First-principles data

When the B–La pair (neutral atoms, isolated) (lowest electronic state found) is calculated with scalar-relativistic r²SCAN, the highest occupied molecular orbital energy at a separation of 1 Å is -4.04 eV, the highest occupied molecular orbital energy at a separation of 1.1 Å is -4.07 eV, the highest occupied molecular orbital energy at a separation of 1.2 Å is -4.04 eV, the highest occupied molecular orbital energy at a separation of 1.3 Å is -4.04 eV, the highest occupied molecular orbital energy at a separation of 1.4 Å is -4.11 eV and the highest occupied molecular orbital energy at a separation of 1.5 Å is -4.26 eV.

We ran r²SCAN+rVV10 on Ge-substituted Pca2₁ Hf0.5Zr0.5O2, 6.25% of cation sites ((001) film at 0% biaxial strain, one quasi-random Hf15Zr15Ge2O64 cell, uniform polarization reversal through the tetragonal structure) (remark: the tetragonal structure is distorted) and found that its transition-state volume per cation is 33.52 Å³ and its computed VBM–CBM gap (at the transition state) is 4.60 eV.

We ran r²SCAN + T-matrix and Boltzmann transport on the O vacancy in ZnInGaO4 (space group R3m) (ordered model, (1 Ga + 3 In)-coordinated O site, neutral, 1e20 defects/cm³) (remark: this method missed its lab check; the real, disordered material conducts heat much less well; a lower structure may have been missed; this charge state may not be the stable one) and found that its in-plane (⊥ c) lattice thermal conductivity at 300 K is 19.4 W/(m K) and its lattice thermal conductivity along the c axis at 300 K is 14.9 W/(m K).

We ran RPBE//r²SCAN+rVV10 on the reaction 1/2 H2(g) → H(surface) on H/RuAl(110) with 23.9 H atoms nm⁻² adsorbed on the originally clean surface (1.00 nm² cell) (remark: r2SCAN+rVV10 missed its lab check; r2SCAN+rVV10's magnetism here may be an artefact) and found that its mean ΔE_rxn from zero up to this coverage is -0.28 eV and its mean reaction energy between 16.0 nm⁻² and this coverage is -0.07 eV.

When a surface Hf atom (bonded to 7 O, and to Cl of the adsorbate; 2.0 Å below the adsorbate-free surface's top heavy atom) beside intact adsorbed Si2Cl6 on hydroxylated monoclinic HfO2(-111), with 2.3 terminal OH and 2.3 bridging OH per nm² (coverage 0.76 per nm²) is calculated with r²SCAN ΔSCF on r²SCAN+rVV10 geometries (remark: its lab check passed, but had no case like this; partly dissociated, with a bond stretched by over 18%; at best metastable, as a reacted form is lower; less sure for a transition metal in a compound), the hafnium 4f7/2 core-electron binding energy shift (ΔCEBE) from the same level in the substrate is 0.25 eV, the ΔBE_initial(Hf 4f7/2) vs. substrate peak is 0.27 eV and the relaxation contribution to the Hf 4f7/2 chemical shift with respect to the substrate peak is -0.02 eV.

We ran RPBE//rev-vdW-DF2 on an adlayer of OH on Si-terminated TaSi2(10-12) (1.53 nm² cell) (remark: not checked against measurements; the surface itself rearranges; may be far too high, as forms that rebuild the surface were set aside) and found that its integral formation energy per adsorbate at 13.8 nm⁻², H2O(g)/H2(g) references is -0.57 eV and its integral formation energy per adsorbate at 17.7 nm⁻², H2O(g)/H2(g) references is -0.41 eV.

When the Mg vacancy in rocksalt MgO (charge -2, no free-carrier scattering, 1e20 defects/cm³, 300 K, relaxation-time approximation) is calculated with r²SCAN + T-matrix and Boltzmann transport (remark: this method missed its lab check on dopants that give free carriers; the defect's scattering is probably a little low; the change in the bonds probably reaches beyond the atoms calculated; a lower structure may have been missed; this charge state may not be the stable one), the cut-off frequency below which phonon modes account for 50% of the lattice heat conduction is 5.6 THz and the phonon mean free path at 50% cumulative thermal conductivity is 32 nm.

When Rh(CH3C(O)CHC(CH2)O)(acac) adsorbed on Si-terminated MnP-type RhSi(011) (axes b < a < c) (acac: acetylacetonate) is calculated with rev-vdW-DF2, the Bader charge on the adsorbate (net) is -2.44 e, the work function shift on adsorption at 1 adsorbate per 1.58 nm² is -0.66 eV and the highest-frequency harmonic mode of the adsorbate is 3094 1/cm.

When the reaction Ni* + HCOOH(g) → Ni(HCOO)* + H* (on O) at a top Ni atom (originally bonded to 5 O) on clean NiO(100) surface (1.38 nm² cell) is calculated with HSE06-D3(BJ)//r²SCAN+rVV10 (remark: not checked against measurements), the reaction energy of the ligand uptake step is -1.36 eV.

We ran non-spin-polarized r²SCAN+rVV10//rev-vdW-DF2 in VASP on the dissociation of adsorbed CHNH2 into adsorbed CHNH and H on Ru(10-11) (remark: the same calculation in rev-vdW-DF2 missed its lab check; these minima needn't be the lowest) and found that its Ea,fwd (from the adjacent pre-TS minimum) is 0.445 eV and its ETS − E(local minimum just after the TS) is 1.458 eV.

When the process e⁻ + Hf(OH)4 → Hf(OH)3 + OH⁻ (dissociative attachment, gas phase) is calculated with PBE0-D3(BJ)//ωB97X-D3(BJ) (remark: not checked against measurements), the thermochemical onset at 0 K is 3.89 eV.

When the (110) surface plane of CuAl (space group C2/m) (outer planes as cut: Cu/Al/Cu/Al at depths of 0.0/0.2/0.6/1.0 Å, axes: 12.1 × 4.1 × 6.9 Å) is calculated with rev-vdW-DF2 (remark: not checked against measurements), the work function is 4.68 eV.